Calculated properties

Within r2SCAN meta-GGA, Ba₃SrMo₄O₁₆ (space group P1, triclinic) ((010) plane strained biaxially by -0.75%) is found to have a lattice constant a of 5.522 Å, a lattice constant b of 7.448 Å, a lattice constant c of 10.73 Å, a density of 4.897 g/cm³, a mean distance to the nearest neighbour of 1.923 Å and a shortest distance from Sr to its first shell of neighbours of 2.595 Å. Within GGA-PBE, TiVMn (space group Imma, orthorhombic) is found to have a density of states within about 0.2 eV of the Fermi level of 0.613 states/eV per atom.